DFT results

r²SCAN gives the (11-20) surface of MgCuZnO3 [P3m1] (9.6 Å film) (remark: doubtful: it includes the strain energy of another functional's geometry) a surface energy per unit area of 1.08 J/m^2. LDA gives the (110) surface of Au [Im-3m] (6.9 Å film) (remark: doubtful: it includes the strain energy of another functional's geometry) a surface energy per unit area of 1.19 J/m^2. In the lab, Au (fcc, Fm-3m) shows a mean surface energy of 1.4 J/m². GGA-PBE predicts that the (110) surface of tetragonal HfCd [P4/nmm] (film thickness 4.3 Å) (remark: doubtful: it includes the strain energy of another functional's geometry) has a surface energy per unit area of 1.24 J/m^2. PW91 gives the (11-20) surface of trigonal Si<sub>2</sub>CGe [P3m1] (film thickness 8.7 Å) (remark: doubtful: it includes the strain energy of another functional's geometry) a surface energy per unit area of 0.23 J/m^2. GGA-PBE gives the (001) surface of pyrite-type HAlO<sub>2</sub> (film thickness 11.9 Å) (remark: doubtful: it includes the strain energy of another functional's geometry) a surface energy per unit area of 0.68 J/m^2. Experimentally, HAlO2 (boehmite, Cmcm) has a mean surface energy of 0.5 J/m² (surface enthalpy). LDA gives the (100) surface of orthorhombic Fe<sub>2</sub>CoNi [Imm2] (film thickness 4.9 Å) (remark: doubtful: it includes the strain energy of another functional's geometry) a surface energy per unit area of 3.10 J/m^2. GGA-PBE predicts that the (11-20) surface of rhombohedral LaY [R3m] (film thickness 5.5 Å) has a surface energy per unit area of 0.92 J/m^2. GGA-PBE gives the (001) surface of fcc indium (film thickness 9.6 Å) a surface energy per unit area of 0.33 J/m^2. In the lab, In (I4/mmm) shows a mean surface energy of 0.63 J/m² (generally measured just below the melting point). CHGNet 0.3.0 (machine-learned potential) predicts that the (001) surface of B20 NiSi [P213] (6.8 Å film) has a surface energy per unit area of 0.63 J/m^2. MACE-MPA-0 (machine-learned potential) gives the (10-10) surface of wurtzite cadmium sulfide [P6<sub>3</sub>mc] (film thickness 7.3 Å) a surface energy per unit area of 0.29 J/m^2. PBE+D3 gives the (110) surface of B2 MgAu (film thickness 20.8 Å) (remark: doubtful: it includes the strain energy of another functional's geometry) a surface energy per unit area of 1.41 J/m^2. SevenNet-0 (machine-learned potential) predicts that the (11-20) surface of HfTiN2 [P-6m2] (9.1 Å film) has a surface energy per unit area of 2.22 J/m^2. GGA-PBE predicts that the (100) surface of PbFCl-type barium hydride chloride (film thickness 11.1 Å) has a surface energy per unit area of 0.41 J/m^2. GGA-PBEsol gives the (001) surface of TaSb2 [C2/m] (14.3 Å film) a surface energy per unit area of 1.82 J/m^2. RPBE gives the (11-20) surface of InGa4Sb5 [R3m] (8.8 Å film) (remark: doubtful: it includes the strain energy of another functional's geometry) a surface energy per unit area of 0.31 J/m^2. vdW-DF-cx predicts that the (010) surface of orthorhombic lead chromate [Cmmm] (film thickness 13.4 Å) (remark: doubtful: it includes the strain energy of another functional's geometry) has a surface energy per unit area of 0.72 J/m^2. GGA-PBEsol predicts that the (100) surface of tetragonal BaFe<sub>2</sub>P<sub>2</sub> [I4/mmm] (film thickness 7.6 Å) (remark: doubtful) has a surface energy per unit area of 1.73 J/m^2. GGA-PBE predicts that the (110) surface of FeCo3B2 [Fmm2] (7.3 Å film) has a surface energy per unit area of 2.57 J/m^2. EAM (force field) gives the (001) surface of monoclinic CoPtNi [P2/m] (film thickness 12.8 Å) a surface energy per unit area of 2.56 J/m^2. MACE-MPA-0 (machine-learned potential) predicts that the (110) surface of zinc-blende aluminum arsenide [F-43m] (film thickness 4.1 Å) has a surface energy per unit area of 0.63 J/m^2. PET-OMAD-S (machine-learned potential) predicts that the (10-10) surface of trigonal LiSbTe<sub>2</sub> [P-3m1] (film thickness 11.1 Å) has a surface energy per unit area of 0.31 J/m^2. PET-MAD-S 1.6 (machine-learned potential) gives the (100) surface of Ru2GaP [P21] (4.8 Å film) a surface energy per unit area of 1.73 J/m^2. optB88-vdW predicts that the (010) surface of orthorhombic BaI2 [Pnma] (10.9 Å film) (remark: doubtful: it includes the strain energy of another functional's geometry) has a surface energy per unit area of 0.31 J/m^2. GGA-PBEsol predicts that the (100) surface of Pb4SSe2Te [C2/m] (21.3 Å film) has a surface energy per unit area of 0.49 J/m^2.